[LAK on r2SCAN geometries] underdense amorphous InGaZnO4 of density 5.24 g/cm³, Zn atom (bonded to 4 O at 1.95 to 1.98 Å), quenched, defect-free, sample ID 8 (remark: such values missed their lab check; a learned potential made the glass): ⁶⁷Zn quadrupole coupling C_Q (eQV_zz/h) = 16.9 MHz